{"compound": "stannite Cu₂ZnGeTe₄", "system": "Mg_{Cu} center, substitution level 1/8", "method": "DFT-r2SCAN", "lattice constant a [angstrom]": 6.088, "unit-cell parameter c [angstrom]": 12.05, "average distance from the dopant site to its 4 nearest neighbors [angstrom]": 2.758, "atomic volume change ΔΩ/Ω0 [%]": 2.604}